Calculated properties

Zr3TiVAg (I4/mmm) was studied in SevenNet-0 (machine-learned potential), where its isotropic shear modulus μ (Hill approximation) equals 17.97 GPa, its Hill Young's modulus EH equals 51.15 GPa, its highest Gamma-point phonon wavenumber of the calculated cell equals 178.4 cm⁻¹, its Poisson's ratio (Voigt–Reuss–Hill average) equals 0.423, its longitudinal sound velocity vl (polycrystalline) equals 4.481 km/s and its transverse wave speed cT in a polycrystalline solid equals 1.637 km/s.
Within rigid-ion Morse (force field), Sn3SiO8 (P3) is found to have an isotropic shear modulus μ (Hill approximation) of 7.46 GPa, a Hill Young's modulus EH of 21.31 GPa, a highest Gamma-point phonon wavenumber of the calculated cell of 992.1 cm⁻¹ and a Poisson's ratio (Voigt–Reuss–Hill average) of 0.429.
Within MACE-MPA-0 (machine-learned potential), LaIrAl2 (R3m) is found to have an isotropic shear modulus μ (Hill approximation) of 31.85 GPa, a Hill Young's modulus EH of 83.56 GPa, a C11 of 175.8 GPa, a C12 of 90.93 GPa, a C13 of 37.76 GPa and a C33 of 73.64 GPa.
Ru2PtNiAl4 (P4mm) was studied in MACE-MPA-0 (machine-learned potential), where its isotropic shear modulus μ (Hill approximation) equals 89.52 GPa, its Hill Young's modulus EH equals 232.1 GPa, its C11 equals 283.6 GPa, its C12 equals 139.4 GPa, its C13 equals 140.0 GPa and its C33 equals 300.8 GPa.